Calculated properties

At the r²SCAN level, CrTiZrN3 in No. 107 shows a unit-cell edge length a of 3.109 Å and a c-axis lattice parameter of 12.94 Å.

According to GGA-PBEsol, indium on the tin site (InSn) in Mn2AgSnSe4 in No. 121 (1 in every 4 substituted) has a unit-cell edge length a of 5.856 Å, a c-axis lattice parameter of 11.82 Å, a mean dopant–neighbour distance over the 4 closest atoms of 2.603 Å and a relative change in mean atomic volume of -0.434 %.